{"formula": "rhombohedral In₃YSe₄", "sg": "#166", "case": "at 300 K", "xc": "r²SCAN+rVV10", "frequency below which heat is carried in 100 nm grains (50%) [cm-1]": 54, "frequency below which heat is carried in 100 nm grains (90%) [cm-1]": 166}
{"formula": "rhombohedral Ga₂SrP₂", "sg": "#166", "case": "at 300 K", "xc": "DFT-r2SCAN", "frequency below which heat is carried in 100 nm grains (50%) [cm-1]": 89, "frequency below which heat is carried in 100 nm grains (90%) [cm-1]": 148}
{"formula": "BaSr4Te5", "sg": "I4/mmm", "case": "at 600 K", "xc": "r²SCAN+rVV10", "frequency below which heat is carried in 100 nm grains (50%) [cm-1]": 59, "frequency below which heat is carried in 100 nm grains (90%) [cm-1]": 88}
{"formula": "trigonal SnNiTeO₆", "sg": "#163", "case": "at 300 K", "xc": "r²SCAN+U", "frequency below which heat is carried in 100 nm grains (50%) [cm-1]": 111, "frequency below which heat is carried in 100 nm grains (90%) [cm-1]": 238}
{"formula": "double perovskite OsYBa₂O₆", "case": "at 300 K", "xc": "DFT-r2SCAN", "frequency below which heat is carried in 100 nm grains (50%) [cm-1]": 114, "frequency below which heat is carried in 100 nm grains (90%) [cm-1]": 263}
{"formula": "La2OSeF2", "sg": "R-3m", "case": "at 600 K", "xc": "DFT-r2SCAN", "frequency below which heat is carried in 100 nm grains (50%) [cm-1]": 70, "frequency below which heat is carried in 100 nm grains (90%) [cm-1]": 153}
{"formula": "rhombohedral HfH₂S", "sg": "#160", "case": "at 300 K", "xc": "DFT-r2SCAN", "frequency below which heat is carried in 100 nm grains (50%) [cm-1]": 110, "frequency below which heat is carried in 100 nm grains (90%) [cm-1]": 171}
{"formula": "Zr2Pt2GaBi", "sg": "I-42d", "case": "at 300 K", "xc": "DFT-r2SCAN", "frequency below which heat is carried in 100 nm grains (50%) [cm-1]": 59, "frequency below which heat is carried in 100 nm grains (90%) [cm-1]": 119}
{"formula": "triclinic SnCuF₆", "sg": "#2", "case": "at 300 K", "xc": "DFT-r2SCAN", "frequency below which heat is carried in 100 nm grains (50%) [cm-1]": 64, "frequency below which heat is carried in 100 nm grains (90%) [cm-1]": 224}
{"formula": "HfRuIrAl", "sg": "F-43m", "case": "at 300 K", "xc": "DFT-r2SCAN", "frequency below which heat is carried in 100 nm grains (50%) [cm-1]": 93, "frequency below which heat is carried in 100 nm grains (90%) [cm-1]": 166}
{"formula": "orthorhombic UCrSe₃", "sg": "#62", "case": "at 300 K", "xc": "DFT-r2SCAN", "frequency below which heat is carried in 100 nm grains (50%) [cm-1]": 41, "frequency below which heat is carried in 100 nm grains (90%) [cm-1]": 129}
{"formula": "cubic In₂MnO₄", "sg": "#227", "case": "at 300 K", "xc": "r²SCAN+U", "frequency below which heat is carried in 100 nm grains (50%) [cm-1]": 77, "frequency below which heat is carried in 100 nm grains (90%) [cm-1]": 197}